Calculated properties

Crystal & Space group & System & Method & Shortest Ti–Se bond length, q = +3 [Å] & Shortest Ti–Se bond length, q = +2 [Å] & Shortest Ti–Zn bond length, q = +1 [Å] & Shortest Ti–Zn bond length, q = 0 [Å] \\
\hline
MgZnSe2 & P-4m2 & interstitial Ti, an ordered alloy & DD-RSH-CAM & 2.46 & 2.72 & 2.70 & 2.61 \\